Calculated properties

With DFT-r2SCAN, we obtain for BP (F-43m) with Te on 6.25% of the P sites (2.7×10²¹ cm⁻³) (periodic array of neutral dopants, at the undoped r2SCAN lattice) (remark: the same calculation in HSE06 missed its lab check) a change from spin-orbit coupling in the optical effective mass (undoped host with as many electrons in rigid bands) of 0.0 %. Calculations on heavily selenium-doped BP (F-43m, 1.3×10²¹ dopant atoms/cm³ on 3.12% of the phosphorus sites) (periodic charge-neutral doping, pristine r2SCAN lattice constants) with DFT-r2SCAN (remark: the same calculation in HSE06 missed its lab check) yield a change from spin-orbit coupling in the optical effective mass (undoped host with as many electrons in rigid bands) of 0.0 %.